the reactant complex of the gas-phase ligand exchange WHF5 + BH3 → WH2F4 + BH2F, singlet / r2SCAN-D4//ωB97X-D3(BJ) (remark: not checked against measurements) / enthalpy at 298 K relative to the separated reactants: -128.8 kJ/mol
amorphous SiO2 with 4.1 OH per nm², band of the O-H stretch of hydrogen-bonded OH bonded to Si (the 2nd highest in wavenumber of 3 such; one mode per cell) at the reacting site after the step O-H* + SiMe3(OEt) → O-SiMe2(OEt)* + CH4, 1.5 nm² cell / PBEsol (remark: one small patch, and a learned potential made the glass; the product may have lower forms) / mean length of the stretching bonds: 1.007 Å
one B atom interacting with a free-standing 1H-WS2 monolayer containing one V_S on its top face / rev-vdW-DF2 on r2SCAN+rVV10 geometries (remark: r2SCAN+rVV10 missed the one such barrier measured; bonds of the sheet break open; only between two bound sites, not for getting free; partly strain, at r2SCAN+rVV10's lattice constant) / barrier to pass through the sheet from where it lands (from above): 2.90 eV / barrier to pass through the sheet from where it lands (from below): 0.94 eV
Zn-O bond-breaking reaction between HF and Zn(OH)(H2O)2-OIn(OH)2(H2O) in water (model cluster for oxides of In, Ga, Zn or Sn, including IGZO and ITO), 3 additional explicit water molecules, 1 M etchant, pathway in which the metal first binds the incoming group / r2SCAN-D4/SMD//B3LYP-D4 (remark: this method missed its lab check; includes the metal's uptake of water; the metal may hold too few waters; forms with a further bridge, which can be much lower, were left out) / Gibbs energy of the reactant complex relative to the separated reactants (25 °C): -45.9 kJ/mol / Gibbs energy of the first transition state relative to the separated reactants (Zn-F forms, 25 °C): -31.0 kJ/mol / Gibbs energy of the intermediate relative to the separated reactants (with the bond whole and a new group other than water on the metal, 25 °C): -53.3 kJ/mol / Gibbs energy of the second transition state relative to the separated reactants (Zn-O forms and Zn-O breaks, 25 °C): -16.5 kJ/mol / Gibbs energy of the product complex relative to the separated reactants (25 °C): -42.5 kJ/mol
amorphous silicon oxycarbide with 9% C and no H (modelled as Si42C10O64), reaction Si-C + H2S → Si-SH + H-C of one molecule with one Si-C bond, at one 1.89 Å bond picked as typical, with the attacked Si bonded to 2 O and 2 C, and the leaving C to 4 Si at angles of 82°, 112° and 120° to the bond / rev-vdW-DF2 on r2SCAN+rVV10 geometries (remark: not checked against measurements; the glass is a bond-switching model) / energy of the molecule beside the bond before it reacts (relative to the free gas and the empty glass): -0.41 eV
initially bare Mo(211), after adsorbing 12.4 N per nm², reaction NH3(g) → N(surface) + 3/2 H2(g), 0.97 nm² cell / RPBE//r2SCAN+rVV10 (remark: r2SCAN+rVV10 missed its lab check; a rebuilt layer, which a real surface needn't reach; r2SCAN+rVV10's magnetism here may be an artefact) / mean reaction energy (from zero up to this coverage): -0.21 eV
bare 4H-SiC(11-20), C atom (in CH3O; bonded to 3 H and O) of reacted MeOH (split into CH3O (on Si) and H (on C)), coverage 0.93 per nm² / PBEsol ΔSCF on r2SCAN+rVV10 geometries (remark: other products may be lower) / core-level C 1s binding energy (from the vacuum level of the adsorbate-free surface, calibrated to one measured line): 291.03 eV / core-level C 1s binding-energy shift (relative to the substrate's own line): 2.93 eV
diffusion of Al_i along the (11-21) twin interface in TaN (WC type) / r²SCAN (remark: not checked against measurements; some host atoms leave their sites in the lowest form; may depend on the cell's width) / migration barrier (along [1-100]): 2.94 eV / migration barrier in the easiest direction minus the bulk's: 0.21 eV / migration barrier in the easiest direction minus the bulk's, plus the segregation energy: -5.50 eV
sapphire (aluminum(III) oxide), La-for-Al substitution paired with a C-for-O substitution, charge +1, spin 1/2, about C1 symmetry, nucleus: Al with 6 O at 1.83 to 2.03 Å, 2.53 Å from the atom with the most spin / DD-PBE0 on HSE06 geometries (remark: this charge is never the stable one; the isotropic part lacks core polarization) / isotropic ²⁷Al hyperfine coupling a: 16.4 MHz / axial ²⁷Al hyperfine coupling b (A∥ = a + 2b): 1.38 MHz
amorphous In-Ga-Zn oxide (In:Ga:Zn = 1:2:1), O atom (bonded to 1 In, 1 Ga and 1 Zn; 3.68 Å from the defect) at an O vacancy holding two H (charge 0; as two H on metals; the missing O was bonded to 2 Ga and 1 Zn; nearest metals Ga at 1.7 Å, Zn at 2.6 Å, Ga at 2.6 Å, Ga at 3.1 Å and Ga at 3.1 Å) / LAK on r2SCAN geometries (remark: such values missed their lab check; a learned potential made the glass; includes a lasting rearrangement of the glass) / quadrupole coupling C_Q of ¹⁷O: 6.00 MHz
a-In-Ga-O (cation ratio In:Ga = 1:2), In atom (bonded to 6 O; 3.81 Å from the defect) at interstitial H (charge -1; as H on metal; nearest metals Ga at 1.8 Å, In at 2.0 Å, In at 2.7 Å, Ga at 3.2 Å and In at 3.4 Å) / HSE06 on r2SCAN geometries (remark: such values missed their lab check, which had only other elements; a learned potential made the glass; usually not the lowest form at this charge) / quadrupole coupling C_Q of ¹¹⁵In: -98 MHz
a-In-Ga-O (cation ratio In:Ga = 1:5), Ga atom (bonded to 5 O; 2.97 Å from the defect) at interstitial H (charge +1; as a hydroxyl; nearest metals Ga at 2.3 Å, Ga at 2.5 Å, Ga at 2.6 Å, Ga at 3.0 Å and Ga at 3.2 Å) / HSE06 on r2SCAN geometries (remark: such values missed their lab check; a learned potential made the glass) / quadrupole coupling C_Q of ⁷¹Ga: -6.0 MHz
amorphous 3:1:1 indium-gallium-zinc oxide, Ga atom (bonded to 4 O; 2.70 Å from the defect) at interstitial H (charge -1; as a hydroxyl; nearest metals Zn at 2.5 Å, Ga at 2.7 Å, In at 2.7 Å, Zn at 2.7 Å and In at 2.9 Å) / HSE06 on r2SCAN geometries (remark: such values missed their lab check; a learned potential made the glass; it may ionize in a larger cell; metals trap two of the electrons, and in HSE06 such forms are almost never as stable as charge +1; the sign means little, as η is near 1) / quadrupole coupling C_Q of ⁷¹Ga: -12.0 MHz
fluorine-passivated Ge(100)-2×1 surface with one fluorine atom on each dimer atom, etch step (*Ge)2GeF2 + Br2(g) → (*Ge)GeBrF2 + *GeBr (Br2 breaking the Ge-Ge back bond; once the site has reacted with 1 F2), simulation cell of 1.28 nm² / r2SCAN+rVV10 / zero-point correction to the adsorption energy before reaction: 0.02 eV / zero-point correction to the reaction energy (from the separated reactants to the product): 0.03 eV
substitutional chlorine impurity (Cl_O) in amorphous In-Ga-Zn-O of composition In:Ga:Zn = 1:3:2, O position, pre-defect bond distances (Å): 1.84 (Ga), 1.98 (Zn), 2.01 (Ga), 2.16 (Zn) / HISS (remark: a learned potential made the glass; not checked against measurements; one site in one model; a lower form of another sort isn't counted) / Fermi level, counted upwards from the conduction band minimum, at which the ion takes two electrons and parts into a neutral O vacancy and a distant ion (charge +1): -0.24 eV
a-In-Ga-O (cation ratio In:Ga = 1:1), O atom (bonded to 2 In and 1 Ga; 2.83 Å from the defect) at an O vacancy holding two H (charge +2; as one H on metal and a hydroxyl; the missing O was bonded to 3 In and 1 Ga; nearest metals In at 2.0 Å, In at 2.2 Å, Ga at 2.4 Å, In at 2.8 Å and In at 3.8 Å) / r²SCAN (remark: not checked against measurements; a learned potential made the glass; without the cell's charged background, about 0.2 eV higher per unit of positive charge; with the core hole its sign may differ) / initial-state O 1s binding-energy shift (relative to its element's mean in the defect-free film): 0.35 eV / initial-state O 1s binding-energy shift (relative to the same atom without the defect): 0.21 eV
wurtzite AlN in P63mc, Ce on Al's site, neutral, 1 unpaired electron / PBEsol (remark: sensitive to a small gap between the defect's levels) / stretching force constant between Ce and N (the 3 nearest N): 10.6 eV/Å² / stretching force constant between Ce and N (the 4th nearest N): 7.8 eV/Å²
reaction Ru(dmpd)* → Ru* + dmpd* on Ru(10-15) precovered with 13.3 O per nm², 1.35 nm² cell, dmpd: 2,4-dimethylpentadienyl / r2SCAN+rVV10//rev-vdW-DF2 (remark: the same calculation in rev-vdW-DF2 missed its lab check on clean surfaces' barriers; the layer rearranges into a higher form than its reference, and a lower one may exist; the surface itself rearranges; the search may have missed a lower arrangement of the layer; only an estimate, as no saddle converged) / reverse activation barrier from the separately adsorbed products: 2.61 eV
amorphous 3:2:1 indium-gallium-zinc oxide, Ga atom (bonded to 4 O; 3.42 Å from the defect) at an O vacancy (charge +2; the missing O was bonded to 1 Ga and 3 Zn; nearest metals Zn at 2.4 Å, Zn at 2.5 Å, Zn at 2.6 Å, Ga at 2.7 Å and In at 3.1 Å) / r²SCAN (remark: not checked against measurements; a learned potential made the glass; without the cell's charged background, about 0.2 eV higher per unit of positive charge; with the core hole its sign may differ) / initial-state Ga 1s binding-energy shift (relative to its element's mean in the defect-free film): -0.16 eV / initial-state Ga 1s binding-energy shift (relative to the same atom without the defect): 0.12 eV
a-In-Zn-O (cation ratio In:Zn = 1:1), O atom (of those within 4 Å) whose 1s level changes most at an O vacancy (charge +2) / HSE06 ΔSCF on r2SCAN geometries (remark: not checked against measurements; a learned potential made the glass; some sites aren't minima in HSE06; some sites include a lasting rearrangement of the glass) / scatter (1σ) of the core-level O 1s binding-energy shift (over 32 sites): 0.41 eV
bilayer of PtSSe (Se-Pt-S from the bottom) on GaS sliding from AbbA BcA to AbbA CaB stacking, registry given bottom first, anions in caps, strained to a shared lattice constant a / LDA (remark: not checked against measurements; the LDA lacks long-range dispersion) / interlayer binding energy (in AbbA CaB stacking): 10.11 meV/Å²
gas-phase adduct of RhCl3 with H2O2 preceding protonolysis to Rh(OOH)Cl2 and HCl, S = 0 / r2SCAN-D4//ωB97X-D3(BJ) (remark: not checked against measurements; a ground state's spin is unsure) / enthalpy at 298 K relative to the separated reactants: -100.0 kJ/mol
β-Si3N4(0001) with F and NH coverages of 6.0 and 6.0 nm⁻², etch step (*N)SiF3 + CH3F(g) → *N(CH3) + SiF4(g) (CH3F breaking the last Si-N back bond; once the site has reacted with 2 HF), simulation cell of 1.50 nm² / HSE06-D3(BJ)//r2SCAN+rVV10 (remark: one edge is a state of the slab's back) / computed gap of the thin slab with its surface states (before the step): 4.98 eV / highest occupied level of the slab (before the step, relative to vacuum): -7.05 eV / lowest unoccupied level of the slab (before the step, relative to vacuum): -2.06 eV / computed gap of the thin slab with its surface states (at the transition state): 1.91 eV / computed gap of the thin slab with its surface states (after the step, with any gaseous product gone): 4.99 eV / highest occupied level of the slab (after the step, with any gaseous product gone, relative to vacuum): -6.63 eV
amorphous Ti38B25N37 with one Ti atom replaced by Li, averaged over the different sites / PBEsol on r2SCAN geometries (remark: not checked against measurements; a learned potential made the glass) / substitution energy (against bulk Li and bulk Ti): 1.52 eV
beta-Ga2O3 in C2/m, Be on Ga's site next to In on Ga's site, charge +1, spin 1, on the Ga site with 4 O at a mean 1.84 Å and the Ga site with 6 O at a mean 2.00 Å, about C1 symmetry, nucleus: O with 1 Be at 1.73 Å and 2 Ga at 1.93 to 2.11 Å, 2.59 Å from the atom with the most spin / HSE06 / isotropic ¹⁷O hyperfine coupling a: -34.0 MHz / axial ¹⁷O hyperfine coupling b (A∥ = a + 2b): -56.7 MHz / quadrupole coupling eQVzz/h of ¹⁷O: -9.72 MHz / field-gradient asymmetry η: 0.23 / net spin on the atom (in its Voronoi cell): 0.728 electrons / net s spin on the atom (in its PAW sphere): 0.014 electrons
amorphous In-Ga-Zn oxide (In:Ga:Zn = 2:3:1), O atom (of a hydroxyl; neighbours Ga at 2.00 Å (which has 5 O), In at 2.14 Å (6 O); H at 1.022 Å; 1.02 Å from the defect) at interstitial H (charge -1; as a hydroxyl; nearest metals In at 2.3 Å, Ga at 2.5 Å, Ga at 2.6 Å, Ga at 2.7 Å and Zn at 3.0 Å) / HSE06 on r2SCAN geometries (remark: such values missed their lab check; a learned potential made the glass; metals trap two of the electrons, and in HSE06 such forms are almost never as stable as charge +1; includes a lasting rearrangement of the glass) / quadrupole coupling C_Q of ¹⁷O: 5.38 MHz / field-gradient asymmetry η: 0.19
AlH(CH3) on iodine-covered, Al-terminated θ-CuAl2(001) (I coverage 6.8 nm⁻²), in-plane cell area 1.46 nm² / rev-vdW-DF2 (remark: this method missed its lab check on clean surfaces; the surface itself rearranges) / formation energy (against Al(s) and CH4(g)): -0.33 eV
reaction Al(N(CH3)2)2(acac)* → Al(N(CH3)2)2* + acac* on Al-terminated NiAl(100), acac: acetylacetonate / RPBE//rev-vdW-DF2 (remark: DFT didn't follow the whole path) / activation barrier from the adsorbed reactant: 0.83 eV / energy of the transition state relative to the gas-phase reactant: -0.76 eV
gas-phase dissociative electron attachment e⁻ + Mg(EtCp)(OH) → Mg(OH)⁻ + EtCp / PBE0-D3(BJ)//ωB97X-D3(BJ) (remark: not checked against measurements) / thermochemical threshold energy at 0 K: 2.21 eV
Me3SiNMe2 on the clean NiO(100) surface, associative (non-dissociative) adsorption at 0.73 nm⁻² / RPBE-D3//r2SCAN+rVV10 (remark: not checked against measurements; no Hubbard U) / adsorption energy (negative if bound): -1.36 eV
H-terminated GaN(000-1), neutral As atom on N's site, three-quarters of the surface atoms H-terminated, A = 1.05 nm² per cell / ωB97M-V//r2SCAN+rVV10 (remark: r2SCAN+rVV10 missed its lab check) / segregation energy from the fifth atomic layer to the top atomic layer (a covered site) (negative if favourable): -0.66 eV / segregation energy from the fifth atomic layer to the top atomic layer (a threefold site) (negative if favourable): -2.76 eV / segregation energy from the fifth atomic layer to the third atomic layer (negative if favourable): -0.41 eV
isolated Cu adatom on a pseudomorphic Ru monolayer on Pt(111) / RPBE (remark: the same calculation in r2SCAN+rVV10 missed its lab check on metal adatoms; the added element's arrangement is assumed) / adsorption energy from the free atom (negative if bound): -3.110 eV